hexagonal diamond elemental silicon was studied in r2SCAN + spin-orbit coupling (remark: The undoped crystal's own electrons and holes change the coefficient by 10 μV/K or more up to 10¹⁸ per cm³ at 600 K and up to 10¹⁹ at 900 K, and the second set's often at heavier doping and lower temperature too. Those values, of which some even have their sign reversed, hang on the gap, and on giving electrons and holes the same relaxation time. r2SCAN usually makes a gap too narrow. HSE06 gives these bands a gap of 0.95 eV), where its intrinsic carrier concentration at 300 K equals 1.6e+14 per cm³, its intrinsic carrier concentration at 600 K equals 1.6e+17 per cm³ and its intrinsic carrier concentration at 900 K equals 2.2e+18 per cm³. Within r2SCAN + spin-orbit coupling, SeS in C2 is found to have an intrinsic carrier concentration at 900 K of 1.8e+16 per cm³. Within r2SCAN + spin-orbit coupling, Te (tellurium) in R-3 (remark: The undoped crystal's own electrons and holes change the coefficient by 10 μV/K or more up to 10¹⁸ per cm³ at 600 K and up to 10²⁰ at 900 K, and the second set's often at heavier doping and lower temperature too. Those values hang on the gap, and on giving electrons and holes the same relaxation time. r2SCAN usually makes a gap too narrow. HSE06 gives these bands a gap of 0.77 eV) is found to have an intrinsic carrier concentration at 300 K of 6.6e+14 per cm³, an intrinsic carrier concentration at 600 K of 7.1e+17 per cm³ and an intrinsic carrier concentration at 900 K of 1.1e+19 per cm³. RbSb2 in C2/m was studied in r2SCAN + spin-orbit coupling (remark: The undoped crystal's own electrons and holes change the coefficient by 10 μV/K or more up to 10¹⁸ per cm³ at 600 K and up to 10¹⁹ at 900 K, and the second set's often at heavier doping and lower temperature too. Those values, of which some even have their sign reversed, hang on the gap, and on giving electrons and holes the same relaxation time. r2SCAN usually makes a gap too narrow. HSE06 gives these bands a gap of 0.83 eV), where its intrinsic carrier concentration at 300 K equals 1e+14 per cm³, its intrinsic carrier concentration at 600 K equals 1.5e+17 per cm³ and its intrinsic carrier concentration at 900 K equals 2.6e+18 per cm³. Hg2ZnS3 in Cmc2_1 was studied in r2SCAN + spin-orbit coupling (remark: The undoped crystal's own electrons and holes change the coefficient by 10 μV/K or more up to 10¹⁸ per cm³ at 600 K and up to 10¹⁹ at 900 K, and the second set's often at heavier doping and lower temperature too. Those values, of which some even have their sign reversed, hang on the gap, and on giving electrons and holes the same relaxation time. r2SCAN usually makes a gap too narrow. HSE06 gives these bands a gap of 1.25 eV), where its intrinsic carrier concentration at 600 K equals 3.5e+16 per cm³ and its intrinsic carrier concentration at 900 K equals 5.5e+17 per cm³. Within HSE06 + spin-orbit coupling, TlLuTe2 in R-3m is found to have an intrinsic carrier concentration at 600 K of 1.8e+16 per cm³ and an intrinsic carrier concentration at 900 K of 4.4e+17 per cm³. Within HSE06 + spin-orbit coupling, BaPdAs2 in Cmcm is found to have an intrinsic carrier concentration at 300 K of 2.1e+21 per cm³, an intrinsic carrier concentration at 600 K of 2.1e+21 per cm³ and an intrinsic carrier concentration at 900 K of 2.2e+21 per cm³. BaAg2ZrS4 in I222 was studied in HSE06 + spin-orbit coupling, where its intrinsic carrier concentration at 900 K equals 3.3e+15 per cm³. Ge2Sb2Te5 (GST225) in Cm was studied in HSE06 + spin-orbit coupling, where its intrinsic carrier concentration at 300 K equals 2.2e+19 per cm³, its intrinsic carrier concentration at 600 K equals 4.8e+19 per cm³ and its intrinsic carrier concentration at 900 K equals 9.6e+19 per cm³. Within HSE06 + spin-orbit coupling, BaGe (barium monogermanide) in Cmcm is found to have an intrinsic carrier concentration at 300 K of 2.9e+20 per cm³, an intrinsic carrier concentration at 600 K of 3.4e+20 per cm³ and an intrinsic carrier concentration at 900 K of 4.1e+20 per cm³. GeAs4Se7 in P-3m1 was studied in HSE06 + spin-orbit coupling, where its intrinsic carrier concentration at 600 K equals 1.1e+17 per cm³ and its intrinsic carrier concentration at 900 K equals 1.8e+18 per cm³. Ga4SnSb2Te in I-42m was studied in HSE06 + spin-orbit coupling, where its intrinsic carrier concentration at 600 K equals 1.5e+16 per cm³ and its intrinsic carrier concentration at 900 K equals 3.4e+17 per cm³.